Calculated properties

## MnAgIn2Se4 (I-42m, tetragonal)
r²SCAN results
density of states within about 0.4 eV of the Fermi energy: 0.300 states/eV per atom
spin polarisation near the Fermi level: -43.18 %
largest on-site spin moment: 4.189 μB